With harmonic transition-state theory on optB88-vdW//rev-vdW-DF2, we obtain for the reaction Mo(C6H6)(CO)* → Mo(C6H6)* + CO* on Mo(110) precovered with 8.0 O per nm² (1.12 nm² cell) (remark: the same calculation in rev-vdW-DF2 missed its lab check on clean surfaces' barriers; the layer rearranges into a higher form than its reference, and a lower one may exist; the barrier may be too high, as the path starts above the reactants' lowest state) a log10 of the forward rate constant in s⁻¹ (200 °C) of 1.3, a log10 of the forward rate constant in s⁻¹ (300 °C) of 3.2 and a log10 of the forward rate constant in s⁻¹ (400 °C) of 4.5.

With harmonic transition-state theory on rev-vdW-DF2, we obtain for the dissociation of adsorbed CHCHC(O)CHCCHC into adsorbed CCHC(O)CHCCHC and H on Ru(0001) (remark: this method missed its lab check on barriers) a log10 of the forward rate constant in s⁻¹ (200 °C) of 11.4, a log10 of the forward rate constant in s⁻¹ (300 °C) of 11.7, a log10 of the forward rate constant in s⁻¹ (400 °C) of 12.0 and a log10 of the backward rate constant in s⁻¹ (300 °C, per site at unit coverages) of 7.9.